First-principles data

CsICl6 [R-3] (-4.5% biaxial strain in the (0001) plane) was studied in DD-RSH-CAM, where its strong optical absorption onset E_onset at 10 μm⁻¹ equals 4.391 eV, its reflectivity R(λ = 589 nm) equals 13.16 %, its n(589 nm) equals 2.138, its imaginary part of the refractive index at 589 nm equals 0.000, its n(193 nm) equals 2.825 and its imaginary part of the refractive index at 193 nm equals 0.931.

Within DFT (PBEsol), Ca2 Ga2 O5 [Ima2] is found to have a strong optical absorption onset E_onset at 10 μm⁻¹ of 4.295 eV, a reflectivity R(λ = 589 nm) of 12.27 %, a n(589 nm) of 2.078, an imaginary part of the refractive index at 589 nm of 0.000, a n(193 nm) of 2.426 and an imaginary part of the refractive index at 193 nm of 0.762.

Within HSE06 hybrid DFT, ordered Sc0.125Al0.75Ga0.125N [P3m1] is found to have a strong optical absorption onset E_onset at 10 μm⁻¹ of 5.050 eV, a reflectivity R(λ = 589 nm) of 12.88 %, a n(589 nm) of 2.119, an imaginary part of the refractive index at 589 nm of 0.000, a n(193 nm) of 2.643 and an imaginary part of the refractive index at 193 nm of 0.478.

Al2 S1 Se1 Te1 [P1] (P1 configuration, 62% heteroatomic pairs) was studied in r2SCAN meta-GGA, where its strong optical absorption onset E_onset at 10 μm⁻¹ equals 3.545 eV, its reflectivity R(λ = 589 nm) equals 20.19 %, its n(589 nm) equals 2.632, its imaginary part of the refractive index at 589 nm equals 0.000, its n(193 nm) equals 2.169 and its imaginary part of the refractive index at 193 nm equals 2.061.

C4Se6 [P21/c] was studied in r²SCAN+D3(BJ), where its strong optical absorption onset E_onset at 10 μm⁻¹ equals 1.747 eV, its reflectivity R(λ = 589 nm) equals 30.69 %, its n(589 nm) equals 3.135, its imaginary part of the refractive index at 589 nm equals 0.996, its n(193 nm) equals 1.953 and its imaginary part of the refractive index at 193 nm equals 0.859.

In experiments on CaMoO4 (powellite, tetragonal, I41/a), the refractive index is 1.974 (at 589 nm). Within HSE06 hybrid DFT, CaMoO4 [P4/nbm] is found to have a strong optical absorption onset E_onset at 10 μm⁻¹ of 5.105 eV, a reflectivity R(λ = 589 nm) of 13.04 %, a n(589 nm) of 2.130, an imaginary part of the refractive index at 589 nm of 0.000, a n(193 nm) of 2.098 and an imaginary part of the refractive index at 193 nm of 1.413.

Within DFT (PBEsol), ordered In0.2Al0.8As0.8Sb0.2 [I-4m2] (at 8 GPa) is found to have a strong optical absorption onset E_onset at 10 μm⁻¹ of 2.510 eV, a reflectivity R(λ = 589 nm) of 34.94 %, a n(589 nm) of 3.886, an imaginary part of the refractive index at 589 nm of 0.141 and a n(193 nm) of 1.095.

Within MS-B86bl, Ir4As4TeS3 [R3] is found to have a strong optical absorption onset E_onset at 10 μm⁻¹ of 2.075 eV, a reflectivity R(λ = 589 nm) of 45.68 %, a n(589 nm) of 5.115, an imaginary part of the refractive index at 589 nm of 0.519, a n(193 nm) of 1.975 and an imaginary part of the refractive index at 193 nm of 2.505.